Calculated properties

[DFT (PBE)] Lu3Ni2Ge3 [Cmcm]: V/N = 18.1 Å3/atom
[revPBE] NaSnN [P63mc], -2% uniaxial strain along [0001]: strain energy Es = 2.111 meV atom⁻¹, stress along the uniaxial loading direction (positive for tension) = -1.651 GPa
[DFT (r2SCAN)] LaFe2SbO6 [R32, #155] (remark: not the ground state): mean density of states in a window of roughly ±0.2 eV centred on EF = 0.282 states/eV per atom, degree of spin polarisation around EF = -22.44 %, highest spin moment of any atom = 4.007 μ_B
[DFT (LDA)] Y2NF2Br [P-6m2]: V/N = 16.6 Å3/atom